Compound; Symmetry; System; Functional; Volume [Å³/atom]
Pb3Zn3STe5; No. 156; -; PBEsol+D3(BJ); 33.7
Si4CSn3; Pm; +1% uniaxial strain along [010]; PET-MAD-S 1.6 (machine-learned potential); 22.0
SnGeTe2; No. 166; +1.6% biaxial strain in the (0001) plane; DFT-PBEsol; 28.8
Sc2InAlN4; No. 65; -; DFT (LDA); 10.6